{"compound": "RbLuFeO3", "space_group": "Cmcm", "method": "r²SCAN+U", "unsigned quadrupole coupling constant (QCC) of Lu [MHz]": 1705, "highest nuclear quadrupole resonance frequency of lutetium [MHz]": 351, "electric field gradient Vzz at Fe [×10²¹ V/m²]": 24.6, "EFG asymmetry parameter η at the Fe site": 0.34}
{"compound": "Co₃Fe₃Si₂", "space_group": "Pmmm, No. 47", "method": "r²SCAN", "mean atomic volume [A^3/atom]": 11}
{"compound": "Cl₆NaReTl", "space_group": "P3̄1c, No. 163", "method": "r²SCAN+rVV10", "electron band mass [m_0]": 7.30}
{"compound": "Nb₁₅Ru", "space_group": "Pm3̄m, No. 221", "method": "r²SCAN", "mean atomic volume [A^3/atom]": 18}